First-principles data

When a Ti_Si center in silicon (charge -1, spin 1/2, about D2d symmetry, nucleus: Si with 4 Si at 2.36 Å, 6.66 Å from the atom with the most spin, mean of 8 alike) is calculated with r2SCAN on HSE06 geometries (remark: sensitive to the k-mesh), the atomic spin population (Voronoi partitioning) is 0.001 electrons.
We ran DD-PBE0 on HSE06 geometries on N on O's site next to N on O's site in monoclinic HfO2 (P21/c) (charge +1, spin 1/2, on the O site with 3 Hf at a mean 2.08 Å and the O site with 3 Hf at a mean 2.08 Å, about C1 symmetry, nucleus: Hf with 6 O at 2.04 to 2.26 Å and 1 N at 2.19 Å, 3.04 Å from the atom with the most spin) and found that its atomic spin population (Voronoi partitioning) is 0.036 electrons.
We ran PBEsol on HSE06 geometries on the F_i–C_i complex in 4H-silicon carbide (4H polytype, charge -2, spin 1/2, about Cs symmetry, nucleus: Si with 4 C at 1.80 to 1.93 Å and 1 F at 1.91 Å, 1.8 Å from the atom with the most spin, mean of 2 alike) and found that its atomic spin population (Voronoi partitioning) is 0.033 electrons.